orthorhombic Ag2 Ge1 S2 Se1 (space group Cmc2$_1$)
functional: r²SCAN+rVV10
bulk modulus: 56 GPa

stannite CuZn$_2$GaSe$_4$
functional: r²SCAN+rVV10
bulk modulus: 70 GPa

tetragonal Pb1 Te3 (space group P4/mmm)
functional: r²SCAN+rVV10
bulk modulus: 49 GPa

FeGe2 (space group I4/mcm)
functional: DFT (r2SCAN)
bulk modulus: 117 GPa